Simulation summary

crystal, case, method, remark, ¹¹⁵In NQCC (C_Q) [MHz], η (EFG)
amorphous form of InGaZnO4, "In atom (with a share of the trapped electrons; neighbours O at 2.20, 2.20, 2.21 and 2.29 Å; nearest metal Zn at 2.64 Å; 1.67 Å from the defect) at an O vacancy (charge 0; the missing O was bonded to 1 In, 1 Ga and 2 Zn; nearest metals In at 1.7 Å, Zn at 1.9 Å, Zn at 2.1 Å, Ga at 2.6 Å and In at 3.3 Å)", LAK on r2SCAN geometries, "such values missed their lab check, which had only other elements; a learned potential made the glass", -168, 0.46